Computed values

Si: silicon with 1 B and 1 P added, and 4 Si removed, structure a7f9a9 by r²SCAN → energy difference ΔE with respect to the starting configuration -0.84 eV